First-principles data

Within DFT-r2SCAN, the BaNd2NiO5 (013) surface (Immm) is found to have a surface formation energy of 0.95 J m⁻².